[HISS] BaZnTiSe4, (100) surface slab, about 12 Å thick (on the ordered crystal's own axes), with S for the outermost Se: ionization energy = 6.61 eV
[r2SCAN meta-GGA] monoclinic wolframite scandium niobate, (010) face, 5.7 Å film: ionization energy = 8.10 eV
[r2SCAN meta-GGA] CaMg5As4 (space group P-3m1), (11-20) face, 6.4 Å film: ionization energy = 4.68 eV
[HSE06 hybrid DFT] Ga5N2P2Sb (space group R3m), (11-20) face, 5.5 Å film (remark: doubtful: this k-mesh is coarse for a metal): ionization energy = 4.90 eV
[r2SCAN meta-GGA] SnO2 (space group Fd-3m), (001) surface, 11.2 Å film: ionization energy = 6.53 eV; vs experimental value: SnO2 (P42/mnm): ionisation energy 8.6 eV
[r2SCAN meta-GGA] ordered Hg0.75Zn0.25Se (space group I-42m), (100) face, 6.0 Å film: ionization energy = 6.12 eV
[HSE06 hybrid DFT] Mg2C3 (magnesium sesquicarbide) (space group C2/m), (100) face, 14.0 Å film: ionization energy = 4.38 eV
[r2SCAN+rVV10] RbNbCl6 (space group R-3m), (11-20) surface, 19.2 Å film: ionization energy = 7.54 eV
[TASK] MgCdZnSe3 (space group P3m1), (11-20) face, 4.2 Å film: ionization energy = 6.28 eV
[DFT (PBEsol)] CsNa2Bi (space group Fm-3m), (110) face, 5.7 Å film: ionization energy = 2.15 eV
[DFT-LDA] Li2CaBr4 (space group C2/m), (110) face, 8.1 Å film: ionization energy = 7.17 eV
[BLYP+D3] kermesite (antimony oxysulfide) (space group P-1), nanosheet, 2 layers: ionization energy = 4.85 eV
[r2SCAN meta-GGA] Ga3PAs2 (space group Cc), (010) face, 11.8 Å film: ionization energy = 5.25 eV
[r2SCAN meta-GGA] Hg2ZnS3 (space group Cmc2_1), (100) face, 18.1 Å film: ionization energy = 5.92 eV
[r2SCAN meta-GGA] FeF2 (iron(II) fluoride) (space group C2/m), (110) face, 9.2 Å film (remark: not the ground state): ionization energy = 4.24 eV
[rVV10] Al2O3 (space group P21/c), (010) surface, 18.0 Å film: ionization energy = 7.38 eV
[HSE06 hybrid DFT] ordered Sn0.625Ge0.375O (space group Pmm2), nanosheet, 2 layers (remark: doubtful): ionization energy = 4.68 eV
[HSE06 hybrid DFT] TlI3 (space group Pnma), (010) surface, 12.4 Å film: ionization energy = 6.64 eV
[HSE06 hybrid DFT] BaAg2GeS4 (space group I222), (001) surface, 8.0 Å film: ionization energy = 5.99 eV
[r2SCAN meta-GGA] Ba2AuO2Br (space group R-3m), (11-20) face, 8.6 Å film: ionization energy = 3.60 eV
[DFT-LDA] CdHg2SeTe2 (space group Cmc21), (100) surface, 20.2 Å film: ionization energy = 5.26 eV
[optPBE-vdW] CdHfF6, (001) surface slab, about 8 Å thick: ionization energy = 10.11 eV
[rVV10] GeTe (germanium telluride) (space group R-3m), nanosheet, 1 layer: ionization energy = 4.76 eV
[HSE06 hybrid DFT] CdTe (cadmium telluride) (space group Pbca), (010) face, 13.8 Å film: ionization energy = 5.88 eV; vs experimental value: CdTe (F-43m): ionisation energy 5.8 eV
[HSE06 hybrid DFT] K2SCl4Br2 (space group I4/m), (101) face, 17.0 Å film: ionization energy = 6.65 eV
[HSE06 hybrid DFT] CaRhBi (space group Pnma), (100) face, 3.6 Å film (remark: doubtful: this k-mesh is coarse for a metal): ionization energy = 3.70 eV
[HSE06 hybrid DFT] NaLiSeO4 (space group I-4), (100) face, 7.9 Å film: ionization energy = 8.72 eV
[r2SCAN meta-GGA] SrMgSn (space group Pnma), (001) surface, 13.1 Å film: ionization energy = 2.42 eV
[DFT (PBEsol)] GeP (germanium phosphide), arsenic dopant on a phosphorus site (As_P) in a sheet, 1 in 18: ionization energy = 5.77 eV
[rMS-RPBEl] Cs2SnBrI3 (space group Immm), (100) face, 5.8 Å film: ionization energy = 4.56 eV
[BEEF-vdW] LaZnPO (space group P4/nmm), (100) surface, 12.0 Å film: ionization energy = 4.11 eV
[HSE06 hybrid DFT] GaO (gallium monoxide) (space group Immm), (010) face, 6.0 Å film: ionization energy = 5.82 eV